Simulation summary

## aluminum nitride AlN, H–Ge defect pair (H_i–Ge_Al), charge -1, spin 1/2, about Cs symmetry, nucleus: Al with 4 N at 1.87 to 1.90 Å, 6.23 Å from the atom with the most spin, mean of 2 alike
PBEsol on HSE06 geometries results
remark: this charge is never the stable one; rough, as it's sensitive to the k-mesh; the isotropic part lacks core polarization
isotropic component of the aluminum-27 hyperfine interaction: 12.0 MHz
²⁷Al anisotropic hyperfine constant b (A∥ = a + 2b): 0.13 MHz

## alpha-Al2O3 [R-3c], interstitial Ni, charge +1, spin 1/2, about Ci symmetry, nucleus: Al with 6 O at 1.84 to 1.97 Å, 3.67 Å from the atom with the most spin, mean of 2 alike
r²SCAN on HSE06 geometries results
remark: the isotropic part lacks core polarization
isotropic component of the aluminum-27 hyperfine interaction: 3.68 MHz
²⁷Al anisotropic hyperfine constant b (A∥ = a + 2b): 0.63 MHz